DFT results

orthorhombic Au3La4Ge (Pmm2, #25) | DFT-PBEsol | bulk modulus: 71 GPa
tetragonal AgTiHf (P4/nmm, #129) | MACE-MPA-0 (machine-learned potential) | bulk modulus: 123 GPa
trigonal MnLaSbO6 (P312, #149) | PET-OMat-S (machine-learned potential) | bulk modulus: 135 GPa
cubic Ir3Co (Pm-3m, #221) | DFT-PBEsol | bulk modulus: 361 GPa
cubic NiLaLiSi (F-43m, #216) | MACE-MPA-0 (machine-learned potential) (remark: doubtful: the cell is unstable against strain in DFT) | bulk modulus: 88 GPa
body-centered cubic Li | DFT (LDA) | bulk modulus: 15 GPa; vs experimental value: bulk modulus = 11.5 GPa (compressibility)
monoclinic HgIrSe4 (P2/m, #10) | DFT-PBEsol | bulk modulus: 50 GPa
rhombohedral Mn3MoHf2 (R-3m, #166) | DFT-PBEsol | bulk modulus: 198 GPa